Within r2SCAN+rVV10, a free-standing (110) film of 8 cation layers cut from polar orthorhombic (Pca21) HfO2 (polar axis c, with 3 HCl taken up on each face per 36 Å² cell) (remark: not checked against measurements; some molecules are loosely bound and turn easily; sensitive to the arrangement of H) is found to have a mean bond length of Cl bound to 1 cation (at the face with the higher vacuum level) of 2.52 Å, a mean Bader charge of Cl bound to 1 cation (at the face with the higher vacuum level) of -0.66 e, an average bond length d_avg of Cl coordinated to 2 metal atoms at the surface with higher E_vac of 2.58 angstrom, a mean atoms-in-molecules (AIM) charge per Cl atom bonded to 2 cations at the face whose vacuum level lies higher of -0.68 e, an average bond length d_avg of O coordinated to 3 metal atoms at the surface with higher E_vac of 2.07 angstrom and a mean atoms-in-molecules (AIM) charge per O atom bonded to 3 cations at the face whose vacuum level lies higher of -1.29 e.